DFT results

Q: What does N12-SX give for a (100)-oriented Ag₂TeI₄ surface in I4/m (12.0 Å film)?
A: The ionization potential is 6.50 eV.

Task: estimate the HSE06 result for a neutral vacant Zn site (Va_Zn) in WRu₂Zn in Fm-3m (32-atom cell, from the pure elements) (remark: doubtful: it includes the strain energy of another functional's geometry).
Answer: E_f 2.69 eV

Task: estimate the PET-OMat-S (machine-learned potential) result for MgCu₂SiSe₄ in I-42m.
Answer: bulk modulus 61 GPa

Task: estimate the SevenNet-0 (machine-learned potential) result for KLiRhF₆ in P312 (remark: without LO-TO splitting).
Answer: highest optical phonon frequency at Γ 557 cm-1

Q: What does GGA-PBEsol give for a (110)-oriented VNi₂Al₃ surface in P4/mmm (7.8 Å film)?
A: The surface formation energy is 1.96 J m⁻².

Task: estimate the r²SCAN result for a neutral Y vacancy in YFe2O4 in C2/m (28-atom cell) (remark: doubtful).
Answer: total spin magnetic moment of the cell 0.441 μ_B and largest on-site spin moment 3.750 μ_B

Q: What does BLYP give for Bi substituting for Te (4-fold site) in Cd3Hg3Se2Te4 in P1 (1 in 8)?
A: The calculated energy gap between occupied and unoccupied states is 0.000 eV.

Task: estimate the r2SCAN+D3(BJ) result for the (10-10) surface of Y2PdAs2 in P63mc (3.7 Å film).
Answer: calculated energy gap 0.00 eV

Task: estimate the HSE06 result for a (10-10)-oriented PdNiSn₂ surface in P-3m1 (13.9 Å film) (remark: doubtful).
Answer: work function φ 4.20 eV

Task: estimate the DD-r2SCANH result for a neutral vacant Re site (Va_Re) in scheelite-type potassium tetraoxorhenate(VII) (24-atom cell).
Answer: calculated energy gap between occupied and unoccupied states 2.401 eV, total spin magnetic moment of the cell 3 μ_B and largest on-site spin moment 0.731 μ_B

Q: What does HSE06 give for a neutral Se-on-As antisite defect (Se_As) in K₃BiAs₆Se₁₂ in P-3 (44-atom cell, from the pure elements) (remark: doubtful: it includes the strain energy of another functional's geometry)?
A: The E_f is 1.69 eV.

Q: What does HSE12 give for Zr-site Fe (Fe_Zr) in pyrochlore lanthanum zirconium oxide (1 in 8) (remark: doubtful)?
A: The calculated maximum bandgap in the neighbourhood of the Fermi energy is 1.674 eV.